DFT results

Rb2Ga2Se3S [P1, triclinic] by PET-MAD-S 1.6 (machine-learned potential) → bulk elastic modulus 16 GPa
MgV4S8 [F-43m, cubic] by DFT (PBEsol) → cell parameter a 9.711 angstrom, mass density 3.515 g/cm3, average nearest-neighbour interatomic distance 2.331 angstrom, minimum nearest-neighbour distance 2.313 angstrom
Hg2Zn3S5 [Cm, monoclinic], gallium substitutional on zinc (Ga_Zn) (site 3 of 3), 1-in-9 replacement by PET-MAD-S 1.6 (machine-learned potential) → substitution energy 0.47 eV
rocksalt SnTe [Fm-3m, cubic], vanadium substitutional on tin, 1-in-16 replacement by DFT (PBEsol) → cell parameter a 6.246 angstrom, avg. dopant–NN distance (6 neighbors) 2.891 angstrom, volume change per atom -2.114 %
Ce2Si7 [Cmmm, orthorhombic], indium substitutional on silicon (In_Si) (4-fold site), 1-in-28 replacement by HSE06 hybrid DFT → DOS near EF (about ±0.4 eV) 0.564 states/eV per atom
As2O3 [C2, monoclinic] by HSE06+D3 → average spacing between neighboring layers 4.585 angstrom
Mg2RhAl3 [R-3m, rhombohedral], gold substitutional on rhodium (Au_Rh), 1-in-4 replacement by r2SCAN meta-GGA (remark: doubtful) → DOS near EF (about ±0.4 eV) 0.324 states/eV per atom
IrRhGe4 [Fddd], As substituting for Ge, 1 in 16 by MS1 → DOS near EF (about ±0.4 eV) 0.357 states/eV per atom